Simulation summary

low-density amorphous InGaZnO4 (4.75 g/cm³), Ga atom (bonded to 5 O at 1.90 to 2.17 Å), quenched structure 5, no defects by DFT-r2SCAN (remark: such values missed their lab check; a learned potential made the glass) -> nuclear quadrupole coupling constant C_Q of ⁷¹Ga -15.5 MHz, η_Q 0.22
amorphous In-Ga-Zn oxide (In:Ga:Zn = 2:2:1), Ga atom (bonded to 4 O; 3.26 Å from the defect) at interstitial H (charge +1; as a hydroxyl; nearest metals Ga at 2.3 Å, Ga at 2.5 Å, Ga at 2.5 Å, In at 2.6 Å and Zn at 3.0 Å) by HSE06 on r2SCAN geometries (remark: such values missed their lab check; a learned potential made the glass) -> nuclear quadrupole coupling constant C_Q of ⁷¹Ga 26.8 MHz